Calculated properties

With DFT (LDA), we obtain for monoclinic CN₃NbTa₃ in Pm a DOS near EF (about ±0.2 eV) of 0.389 states/eV per atom.
With DFT (LDA), we obtain for trigonal CN₃Nb₄ in P3̄m1 a DOS near EF (about ±0.2 eV) of 0.310 states/eV per atom.
With hybrid DFT (HSE06), we obtain for orthorhombic AgSn₂ in Pnnm a DOS near EF (about ±0.2 eV) of 0.322 states/eV per atom.
Calculations on tetragonal Ni₈Pd in I4/mmm with DFT (r2SCAN) yield a DOS near EF (about ±0.2 eV) of 1.238 states/eV per atom, a spin polarisation in the vicinity of the Fermi level of -77.32 % and a largest on-site spin moment of 0.839 μB.
With WC, we obtain for cubic CdPd₂Zr in Fm3̄m a DOS near EF (about ±0.2 eV) of 0.666 states/eV per atom and a mean Fermi velocity ⟨vF⟩ of 4.939 10⁵ m/s.
With rMS-RPBEl, we obtain for cubic Ag₂InZr in F4̄3m a DOS near EF (about ±0.2 eV) of 0.474 states/eV per atom and a mean Fermi velocity ⟨vF⟩ of 4.781 10⁵ m/s.
With LAK, we obtain for cubic Pt₇Sn in Fm3̄m a DOS near EF (about ±0.2 eV) of 1.135 states/eV per atom.
Calculations on cubic AgLa₂Si in Fm3̄m with optB88-vdW yield a DOS near EF (about ±0.2 eV) of 0.980 states/eV per atom and a mean Fermi velocity ⟨vF⟩ of 2.481 10⁵ m/s.